First-principles data

Compound; System; Method; ΔE vs. the undeformed cell [meV per atom]; ⟨σ∥⟩ (tension positive) [GPa]
pseudowollastonite-type strontium metasilicate; (010)-plane biaxial strain: -1%; rigid-ion Morse (force field); 0.896; -0.941